compound & theory & remark & result \\
\hline
HfO$_2$/AlRh interface & r2SCAN with HSE06 band edges & a learned potential made the glass; doubtful & Φ$_{Bp}$ 3.88 eV \\
ZrO$_2$/NiPt interface & r2SCAN with HSE06 band edges & a learned potential made the glass; doubtful & Φ$_{Bp}$ 3.08 eV \\
MgTiO$_3$/4H-SiC heterojunction & r2SCAN with hybrid band edges & a learned potential made the glass & valence-band edge of 4H-SiC above that of MgTiO$_3$ 2.60 eV \\
amorphous Si0.6Sr0.4O1.6 on GaN & r2SCAN with hybrid band edges & a learned potential made the glass & valence-band edge of GaN above that of Si$_{0.6}$Sr$_{0.4}$O$_{1.6}$ 1.91 eV \\
ZrO$_2$/Sr$_3$Pt interface & r2SCAN with HSE06 band edges & a learned potential made the glass; doubtful & Φ$_{Bp}$ 4.34 eV \\
ZrO$_2$/TaSi$_3$ interface & r2SCAN with HSE06 band edges & a learned potential made the glass; doubtful & Φ$_{Bp}$ 3.90 eV \\
Al3Tl on amorphous HfO2 & r2SCAN with HSE06 band edges & a learned potential made the glass; doubtful & Φ$_{Bp}$ 4.53 eV \\
HfO$_2$/PtTi interface & r2SCAN with HSE06 band edges & a learned potential made the glass; doubtful & Φ$_{Bp}$ 4.09 eV \\